DFT results

When vanadium on the Si site complexed with a Si vacancy in 4H-SiC (space group No. 186) (4H, charge -2, S = 1/2, hexagonal and quasi-cubic Si sites, approx. C1 symmetry) is calculated with PBEsol on HSE06 geometries (remark: the ground state is unsure), the net spin on all the C atoms is 0.94 electrons, the net spin on all the Si atoms is 0.07 electrons and the net spin on all the V atoms is -0.01 electrons.